DFT results

Formula, Space group, Case, Method, Result
Ga3Al3P2Sb4, P3m1, -0.75% uniaxial strain along [11-20], hybrid DFT (HSE06), calculated band gap 0.20 eV
W3Cr, Cmmm, -, hybrid DFT (HSE06), volume 14.8 Å³/atom
SrPd3Au2, P6/mmm, -, DFT (PBEsol), density of states within about 0.2 eV of the Fermi level 0.585 states/eV per atom; shear modulus (Hill average) 50.58 GPa; Young's modulus (Hill average) 133.4 GPa; elastic constant C11 173.7 GPa; elastic constant C12 83.48 GPa; elastic constant C13 88.90 GPa
ordered Ba0.5Ca0.5CuSi, P-3m1, -, hybrid DFT (HSE06), calculated band gap 0.00 eV